At the r2SCAN level, Be at the Σ5 (310)[001] symmetric tilt grain boundary in bcc Mo (substituting for Mo 1.2 Å from the boundary plane, one solute atom per 0.78 nm²) (remark: this method missed its lab check) shows a solute segregation energy, referenced to a substitutional site in bulk Mo (negative values favour segregation) of -0.50 eV.